Within HSE06 hybrid DFT, Pt_{Zr} in monoclinic ZrO2 (charge -1, spin 1/2, about C1 symmetry, nucleus: O with 1 Pt at 2.12 Å and 3 Zr at 2.16 to 2.31 Å, 2.12 Å from the atom with the most spin) (remark: this charge is never the stable one) is found to have a Np↑ − Np↓ in the atom's PAW sphere of 0.008 electrons. Within HSE06 hybrid DFT, the Ga_{Ge}-Si_{Ge} complex in tetragonal GeO2 (charge 0, spin 1/2, about Cs symmetry, nucleus: O with 1 Si at 1.84 Å, 1 Ge at 2.05 Å and 1 Ga at 2.08 Å, with the most spin) is found to have a Np↑ − Np↓ in the atom's PAW sphere of 0.642 electrons. Li on Ga's site next to Si on Ga's site in wurtzite GaN in P63mc (charge 0, spin 1/2, about Cs symmetry, nucleus: N with 3 Ga at 1.94 Å, with the most spin) was studied in HSE06 hybrid DFT, where its Np↑ − Np↓ in the atom's PAW sphere equals 0.519 electrons. Zn on Ga's site next to interstitial Li in beta-Ga2O3 in C2/m (charge +2, spin 1, on the Ga site with 4 O at a mean 1.84 Å, about Cs symmetry, nucleus: O with 1 Li at 1.89 Å and 2 Ga at 1.89 to 2.02 Å, with the most spin, mean of 2 alike) was studied in HSE06 hybrid DFT, where its Np↑ − Np↓ in the atom's PAW sphere equals 0.636 electrons. Ni on Ti's site in anatase TiO2 in I41/amd (charge -1, spin 1/2, about D2d symmetry, nucleus: O with 2 Ti at 1.86 to 1.93 Å and 1 Ni at 1.98 Å, 1.98 Å from the atom with the most spin, mean of 4 alike) was studied in HSE06 hybrid DFT, where its Np↑ − Np↓ in the atom's PAW sphere equals 0.021 electrons. Within HSE06 hybrid DFT, the Ca_{Al}-F_{O} complex in corundum (Al2O3) (charge -1, spin 1/2, about C1 symmetry, nucleus: O with 4 Al at 1.86 to 1.98 Å, 1.91 Å from the atom with the most spin) (remark: this charge is never the stable one) is found to have a Np↑ − Np↓ in the atom's PAW sphere of 0.014 electrons. Within HSE06 hybrid DFT, S on N's site next to a vacancy of B in BN in F-43m (charge -1, spin 1/2, about C3v symmetry, nucleus: N with 4 B at 1.57 Å, 2.87 Å from the atom with the most spin, mean of 3 alike) is found to have a Np↑ − Np↓ in the atom's PAW sphere of 0.012 electrons. W on Hf's site next to a vacancy of O in HfZrO4 in Pc (polar orthorhombic phase, Hf and Zr in alternate (001) planes, charge -1, spin 1/2, on the O site with 1 Hf and 2 Zr at a mean 2.11 Å, about C1 symmetry, nucleus: O with 2 Zr at 2.02 to 2.19 Å and 1 Hf at 2.11 Å, 3.56 Å from the atom with the most spin) was studied in HSE06 hybrid DFT (remark: this charge is never the stable one; the ground state is unsure), where its Np↑ − Np↓ in the atom's PAW sphere equals 0.007 electrons.